A C atom (bonded to 3 H and C; one of 2 alike) of intact adsorbed iPrOH on CoSi$_{2}$(111) (bare, Si-Co-Si termination) (0.91 nm⁻² coverage) was studied in r2SCAN ΔSCF on r2SCAN+rVV10 geometries (remark: not checked against measurements), where its initial-state part of the C 1s shift (relative to C bonded to 3 H and C in gaseous iPrOH, after adding the adsorbate-free surface's work function) equals 1.82 eV.
Within HSE06-D3(BJ)//r2SCAN+rVV10, the reaction BH2* → BH* + H* (decomposition of an adsorbed fragment; the group's H moves to a surface Si atom that is three or more bonds from its site, and its B atom bonds to a surface Si atom that is two bonds from its site) at the two atoms of one dimer (Si-BH2 and Si-H) on otherwise clean 2×1-reconstructed Si(001) under an in-plane strain of +1.5% (A = 2.44 nm² per surface cell) (remark: not checked against measurements; a bare dimer is flat rather than buckled in some state; on this stretched face a flat dimer may be lower; other bonds change too; the surface rearranged as it relaxed) is found to have a reaction energy of -0.60 eV.
Within PBEsol on HSE06 geometries, an yttrium dopant on an aluminum site in sapphire (aluminium oxide) (charge +1, spin 1/2, about C1 symmetry, nucleus: O with 3 Al at 1.88 to 1.99 Å, with the most spin) is found to have an isotropic ¹⁷O hyperfine coupling a of -21.3 MHz, an axial ¹⁷O hyperfine coupling b (A∥ = a + 2b) of -71.8 MHz, a quadrupole coupling eQVzz/h of ¹⁷O of -6.77 MHz and a net spin on the atom (in its Voronoi cell) of 0.453 electrons.
Within HSE06 on r2SCAN geometries, an H atom (neighbours Zn at 1.76 Å (which has 3 O), In at 1.91 Å (4 O); nearest O at 2.64 and 2.75 Å) at an O vacancy holding two H (charge +2; as one H on metal and a hydroxyl; the missing O was bonded to 1 In, 1 Ga and 1 Zn; nearest metals Zn at 1.9 Å, In at 2.1 Å, Ga at 2.7 Å, Zn at 3.4 Å and Zn at 3.4 Å) in reduced-density amorphous InGaZnO$_{4}$ (ρ = 5.53 g cm⁻³) (remark: such values missed their lab check, which had only other elements; a learned potential made the glass) is found to have a quadrupole coupling C_Q of ²H of 0.054 MHz and a field-gradient asymmetry η of 0.30.